Simulation summary

r²SCAN+rVV10 run on bare monoclinic HfO2(-111), surface Hf atom (bonded to 6 O, and to C of the adsorbate; 0.9 Å below the adsorbate-free surface's top heavy atom) beside intact adsorbed ZnEt2, coverage 0.76 per nm² finished: minimum Hf–O bond length = 2.03 Å, largest bonded Hf–O distance = 2.33 Å, Hf–C bond length to the adsorbate = 2.76 Å